Computed values

compound & space group & case & functional & modulus of rigidity (G) [GPa] & Young's modulus (Y) [GPa] \\
\hline
V9Cr3Cu3Ga4SiC4 & R3 & no spin & DFT (r2SCAN) & 133 & 332 \\
Sc2Ge2SeF13 & P-1 & - & r2SCAN+rVV10 & 21 & 52 \\
U2IrZn3 & P6_3/mmc & - & DFT (r2SCAN) & 59 & 150 \\
Li2C2O4·10H2O & P-1 & - & r2SCAN+rVV10 & 9 & 23 \\
BaSr2O3 & P-3m1 & - & DFT (r2SCAN) & 50 & 126 \\
MgCoSiO4 olivine & - & - & r2SCAN+U & 70 & 181 \\
LiCaSeI & P6_3mc & - & DFT (r2SCAN) & 11 & 28 \\
K2RhO3 & Immm & - & DFT (r2SCAN) & 27 & 70 \\
NaLi3Tl2Bi2 & P-3m1 & - & r2SCAN+rVV10 & 18 & 45 \\
Ba2NbMoO6 & Fm-3m & - & DFT (r2SCAN) & 100 & 252 \\
spinel MnO2 & - & - & r2SCAN+U & 75 & 185 \\
YBeVO4 & P2_1/m & - & DFT (r2SCAN) & 77 & 201 \\
V4BeC4 & I4/m & - & DFT (PBEsol) & 103 & 269 \\
SrCoN & Cmcm & - & DFT (r2SCAN) & 39 & 98 \\
Fe2CuAl2 & I4/mmm & - & DFT (r2SCAN) & 77 & 196 \\
Cu8Os4Ta3NbO24 & R-3 & - & r2SCAN+U & 81 & 218 \\